DFT results

r2SCAN meta-GGA predicts that the Ta–O complex (Ta_Zr–O_i) in baddeleyite (zirconium oxide) (charge -1, atom: Zr with 8 O at 2.05 to 2.40 Å, 2.3 Å from the defect) has a QTAIM atomic charge of Zr in the ground state of 2.66 e and a change in Zr Bader charge relative to the perfect crystal of 0.00 e.